Simulation summary

Within MS2, monoclinic PbZnCd2SSe3 (Pm) (remark: doubtful: it includes the strain energy of another functional's geometry) is found to have an excess enthalpy over a mechanical mixture of Pmm2 PbCd3SSe3 and Pmm2 PbZn3SSe3 of -5.376 meV per atom. orthorhombic PbZn2CdSSe3 (Pmm2) was studied in AM05 (remark: doubtful: it includes the strain energy of another functional's geometry), where its excess enthalpy over a mechanical mixture of Pmm2 PbCd3SSe3 and Pmm2 PbZn3SSe3 equals 10.76 meV per atom.